DFT results

orthorhombic In₂AlAs₂Sb in No. 44 by PET-OMat-S (machine-learned potential) -> formation energy -0.22 eV atom⁻¹